Computed values

compound	symmetry	system	functional	remark	result
Cd3InScO6	R3m	-	r2SCAN meta-GGA	-	harmonic mean of the directional hole effective masses 1.221 m0
Zn2CdMg2O5	R3m	+2% uniaxial strain parallel to [11-20]	DFT-LDA	-	harmonic mean of the directional hole effective masses 0.890 m0
AlGaInN3	Imm2	-	GGA-PBE	-	harmonic mean of the directional hole effective masses 0.563 m0
MgCdSn2O4	P4mm	-	r2SCAN+rVV10	-	harmonic mean of the directional hole effective masses 0.619 m0
InGaScAlO6	R3	-1% uniaxial strain along [0001]	DFT-LDA	doubtful	harmonic mean of the directional hole effective masses 2.298 m0
Ge3Si3N8	R3	-	GGA-PBE	doubtful	harmonic mean of the directional hole effective masses 1.465 m0
WPbNa6O8	P2	-	GGA-PBEsol	doubtful	harmonic mean of the directional hole effective masses 2.389 m0
BN	Fmm2	+1.2% uniaxial strain parallel to [100]	r2SCAN+rVV10	-	harmonic mean of the directional hole effective masses 0.935 m0; strain energy per atom 3.343 meV per atom; applied uniaxial stress (σ > 0 for tension) 10.28 GPa
Mg5Cd2O7	C2/m	-	r2SCAN meta-GGA	-	harmonic mean of the directional hole effective masses 1.476 m0
Si2GeO6	C222	+2% biaxial strain parallel to (001)	GGA-PBE	doubtful	harmonic mean of the directional hole effective masses 2.870 m0
VTa3O10	Pm	-	GGA-PBE	-	harmonic mean of the directional hole effective masses 3.012 m0
Cr2Cl5	C2/c	-	DFT-LDA	doubtful: the gap is so narrow that the bands may be inverted	harmonic mean of the directional hole effective masses 1.979 m0